Computed values

1. intermetallic Mg<sub>8</sub>Ag<sub>6</sub>AlGa (I4/mmm, #139): HISS volume 18.6 Å³ per atom